{"compound": "Fe4Pt3Ni", "space_group": "C2/m", "method": "EAM (force field)", "mean atomic volume [Å3/atom]": 12.3}
{"compound": "hexagonal Ni2In", "space_group": "P63/mmc", "method": "DFT-r2SCAN", "mean density of states in a window of roughly ±0.2 eV centred on E_F [states/eV per atom]": 0.643}
{"compound": "Fe6IrAl", "space_group": "R-3m", "method": "DFT-PBEsol", "Debye characteristic temperature from elastic data [K]": 426.8}
{"compound": "PbSnO2", "space_group": "Pmmn", "system": "on the lattice of BaSnO2", "method": "rev-vdW-DF2", "calculated direct band gap [eV]": 0.916}